Calculated properties

According to HSE06+SOC, n-type carriers in Y$_{2}$CH$_{2}$ (P-3m1) has a S (600 K, doping 1e+18 cm⁻³) of -37 μV K⁻¹, a S (600 K, doping 1e+19 cm⁻³) of -40 μV K⁻¹, a S (600 K, doping 1e+20 cm⁻³) of -64 μV K⁻¹ and a S (600 K, doping 1e+21 cm⁻³) of -74 μV K⁻¹. According to HSE06+SOC, holes in BaSrTiSe$_{4}$ (P2$_{1}$/m) has a S (600 K, doping 1e+18 cm⁻³) of 684 μV K⁻¹, a S (600 K, doping 1e+19 cm⁻³) of 485 μV K⁻¹, a S (600 K, doping 1e+20 cm⁻³) of 287 μV K⁻¹ and a S (600 K, doping 1e+21 cm⁻³) of 96 μV K⁻¹. According to HSE06+SOC, n-type carriers in CH$_{3}$CsN$_{2}$O (P2$_{1}$2$_{1}$2$_{1}$) has a S (600 K, doping 1e+18 cm⁻³) of -559 μV K⁻¹, a S (600 K, doping 1e+19 cm⁻³) of -362 μV K⁻¹, a S (600 K, doping 1e+20 cm⁻³) of -179 μV K⁻¹ and a S (600 K, doping 1e+21 cm⁻³) of -64 μV K⁻¹. According to HSE06+SOC, n-type carriers in GaAlO$_{3}$ (Pna2$_{1}$) has a S (600 K, doping 1e+18 cm⁻³) of -447 μV K⁻¹, a S (600 K, doping 1e+19 cm⁻³) of -254 μV K⁻¹ and a S (600 K, doping 1e+20 cm⁻³) of -93 μV K⁻¹. According to r2SCAN+SOC, n-type carriers in BaSnTeO$_{6}$ (P-31c) has a S (600 K, doping 1e+18 cm⁻³) of -487 μV K⁻¹, a S (600 K, doping 1e+19 cm⁻³) of -292 μV K⁻¹ and a S (600 K, doping 1e+20 cm⁻³) of -124 μV K⁻¹. According to HSE06+SOC, n-type carriers in BaCu$_{2}$S$_{2}$ (Pnma) has a S (600 K, doping 1e+18 cm⁻³) of -613 μV K⁻¹, a S (600 K, doping 1e+19 cm⁻³) of -415 μV K⁻¹, a S (600 K, doping 1e+20 cm⁻³) of -221 μV K⁻¹ and a S (600 K, doping 1e+21 cm⁻³) of -61 μV K⁻¹. At the HSE06+SOC level, n-type carriers in Ga$_{4}$BiAs$_{3}$ (Amm2) shows a S (600 K, doping 1e+18 cm⁻³) of -10 μV K⁻¹, a S (600 K, doping 1e+19 cm⁻³) of -100 μV K⁻¹ and a S (600 K, doping 1e+20 cm⁻³) of -79 μV K⁻¹. According to r2SCAN+SOC, holes in Ca2Mg(PO4)2·2H2O (P-1) has a S (600 K, doping 1e+18 cm⁻³) of 752 μV K⁻¹, a S (600 K, doping 1e+19 cm⁻³) of 554 μV K⁻¹, a S (600 K, doping 1e+20 cm⁻³) of 357 μV K⁻¹ and a S (600 K, doping 1e+21 cm⁻³) of 170 μV K⁻¹. At the HSE06+SOC level, holes in CaAl$_{2}$O$_{4}$-II (remark: The holes are so heavy that they may hop rather than move in bands, which the calculation assumes) shows a S (600 K, doping 1e+18 cm⁻³) of 837 μV K⁻¹, a S (600 K, doping 1e+19 cm⁻³) of 638 μV K⁻¹, a S (600 K, doping 1e+20 cm⁻³) of 440 μV K⁻¹ and a S (600 K, doping 1e+21 cm⁻³) of 244 μV K⁻¹. At the r2SCAN+SOC level, n-type carriers in Al$_{11}$O$_{15}$N (P1) shows a S (600 K, doping 1e+18 cm⁻³) of -464 μV K⁻¹, a S (600 K, doping 1e+19 cm⁻³) of -270 μV K⁻¹ and a S (600 K, doping 1e+20 cm⁻³) of -104 μV K⁻¹. According to r2SCAN+SOC, electrons in Cd2SnO4 (Pbam) has a S (600 K, doping 1e+18 cm⁻³) of -367 μV K⁻¹, a S (600 K, doping 1e+19 cm⁻³) of -181 μV K⁻¹ and a S (600 K, doping 1e+20 cm⁻³) of -56 μV K⁻¹. According to HSE06+SOC, holes in Al2TeS2 (I41md) has a S (600 K, doping 1e+18 cm⁻³) of 764 μV K⁻¹, a S (600 K, doping 1e+19 cm⁻³) of 566 μV K⁻¹, a S (600 K, doping 1e+20 cm⁻³) of 367 μV K⁻¹ and a S (600 K, doping 1e+21 cm⁻³) of 170 μV K⁻¹. At the HSE06+SOC level, holes in SrCd$_{2}$Sb$_{2}$ (P-3m1) shows a S (600 K, doping 1e+18 cm⁻³) of 315 μV K⁻¹, a S (600 K, doping 1e+19 cm⁻³) of 282 μV K⁻¹ and a S (600 K, doping 1e+20 cm⁻³) of 127 μV K⁻¹. At the HSE06+SOC level, holes in Rh$_{2}$MoO$_{6}$ (P4$_{2}$/mnm) shows a S (600 K, doping 1e+18 cm⁻³) of 233 μV K⁻¹, a S (600 K, doping 1e+19 cm⁻³) of 577 μV K⁻¹, a S (600 K, doping 1e+20 cm⁻³) of 392 μV K⁻¹ and a S (600 K, doping 1e+21 cm⁻³) of 198 μV K⁻¹. At the r2SCAN+SOC level, electrons in YP7 (P21/c) (remark: The undoped crystal's own electrons and holes change the coefficient by 10 μV/K or more up to 10¹⁸ per cm³ at 600 K and up to 10¹⁹ at 900 K, and the second set's often at heavier doping and lower temperature too. Those values hang on the gap, and on giving electrons and holes the same relaxation time. r2SCAN usually makes a gap too narrow. HSE06 gives these bands a gap of 1.14 eV) shows a S (600 K, doping 1e+18 cm⁻³) of -614 μV K⁻¹, a S (600 K, doping 1e+19 cm⁻³) of -438 μV K⁻¹, a S (600 K, doping 1e+20 cm⁻³) of -243 μV K⁻¹ and a S (600 K, doping 1e+21 cm⁻³) of -75 μV K⁻¹. According to r2SCAN+SOC, holes in ruarsite (RuAsS) (P2$_{1}$/c) (remark: The undoped crystal's own electrons and holes change the coefficient by 10 μV/K or more up to 10¹⁹ per cm³ at 900 K, and the second set's often at heavier doping and lower temperature too. Those values hang on the gap, and on giving electrons and holes the same relaxation time. r2SCAN usually makes a gap too narrow. HSE06 gives these bands a gap of 1.51 eV) has a S (600 K, doping 1e+18 cm⁻³) of 772 μV K⁻¹, a S (600 K, doping 1e+19 cm⁻³) of 574 μV K⁻¹, a S (600 K, doping 1e+20 cm⁻³) of 377 μV K⁻¹ and a S (600 K, doping 1e+21 cm⁻³) of 186 μV K⁻¹. According to HSE06+SOC, electrons in CsCl-type RbBr (Pm-3m) has a S (600 K, doping 1e+18 cm⁻³) of -436 μV K⁻¹, a S (600 K, doping 1e+19 cm⁻³) of -243 μV K⁻¹ and a S (600 K, doping 1e+20 cm⁻³) of -86 μV K⁻¹. At the r2SCAN+SOC level, n-type carriers in Rb$_{6}$AlSb$_{3}$ (P2$_{1}$/m) (remark: The undoped crystal's own electrons and holes change the coefficient by 10 μV/K or more up to 10¹⁸ per cm³ at 900 K, and the second set's often at heavier doping and lower temperature too. Those values hang on the gap, and on giving electrons and holes the same relaxation time. r2SCAN usually makes a gap too narrow. HSE06 gives these bands a gap of 0.89 eV) shows a S (600 K, doping 1e+18 cm⁻³) of -426 μV K⁻¹, a S (600 K, doping 1e+19 cm⁻³) of -240 μV K⁻¹, a S (600 K, doping 1e+20 cm⁻³) of -118 μV K⁻¹ and a S (600 K, doping 1e+21 cm⁻³) of -39 μV K⁻¹. According to r2SCAN+SOC, holes in LiGaSi (F-43m) (remark: The undoped crystal's own electrons and holes change the coefficient by 10 μV/K or more up to 10¹⁹ per cm³ at 600 K and up to 10²⁰ at 900 K, and the second set's often at heavier doping and lower temperature too. Those values hang on the gap, and on giving electrons and holes the same relaxation time. r2SCAN usually makes a gap too narrow. HSE06 gives these bands a gap of 0.54 eV) has a S (600 K, doping 1e+18 cm⁻³) of 155 μV K⁻¹, a S (600 K, doping 1e+19 cm⁻³) of 309 μV K⁻¹, a S (600 K, doping 1e+20 cm⁻³) of 173 μV K⁻¹ and a S (600 K, doping 1e+21 cm⁻³) of 48 μV K⁻¹. According to r2SCAN+SOC, electrons in Al5Sb3Te3 (Pmm2) has a S (600 K, doping 1e+18 cm⁻³) of -627 μV K⁻¹, a S (600 K, doping 1e+19 cm⁻³) of -430 μV K⁻¹, a S (600 K, doping 1e+20 cm⁻³) of -243 μV K⁻¹ and a S (600 K, doping 1e+21 cm⁻³) of -97 μV K⁻¹. At the r2SCAN+SOC level, electrons in InGa3As4 (P-43m) (remark: The undoped crystal's own electrons and holes change the coefficient by 10 μV/K or more up to 10¹⁸ per cm³ at 900 K, and the second set's often at heavier doping and lower temperature too. Those values hang on the gap, and on giving electrons and holes the same relaxation time. r2SCAN usually makes a gap too narrow. HSE06 gives these bands a gap of 0.89 eV) shows a S (600 K, doping 1e+18 cm⁻³) of -206 μV K⁻¹ and a S (600 K, doping 1e+19 cm⁻³) of -82 μV K⁻¹. At the r2SCAN+SOC level, n-type carriers in La$_{2}$CrO$_{6}$ (C2/c) (remark: The electrons are so heavy that they may hop rather than move in bands, which the calculation assumes) shows a S (600 K, doping 1e+18 cm⁻³) of -875 μV K⁻¹, a S (600 K, doping 1e+19 cm⁻³) of -677 μV K⁻¹, a S (600 K, doping 1e+20 cm⁻³) of -479 μV K⁻¹ and a S (600 K, doping 1e+21 cm⁻³) of -281 μV K⁻¹. According to r2SCAN+SOC, electrons in LaMg2NbN4 (Pmn21) has a S (600 K, doping 1e+18 cm⁻³) of -545 μV K⁻¹, a S (600 K, doping 1e+19 cm⁻³) of -348 μV K⁻¹, a S (600 K, doping 1e+20 cm⁻³) of -166 μV K⁻¹ and a S (600 K, doping 1e+21 cm⁻³) of -85 μV K⁻¹. At the r2SCAN+SOC level, electrons in CuAlTe2 (Pm) (remark: The undoped crystal's own electrons and holes change the coefficient by 10 μV/K or more up to 10¹⁸ per cm³ at 900 K, and the second set's often at heavier doping and lower temperature too. Those values hang on the gap, and on giving electrons and holes the same relaxation time. r2SCAN usually makes a gap too narrow. HSE06 gives these bands a gap of 1.30 eV) shows a S (600 K, doping 1e+18 cm⁻³) of -568 μV K⁻¹, a S (600 K, doping 1e+19 cm⁻³) of -372 μV K⁻¹, a S (600 K, doping 1e+20 cm⁻³) of -189 μV K⁻¹ and a S (600 K, doping 1e+21 cm⁻³) of -74 μV K⁻¹.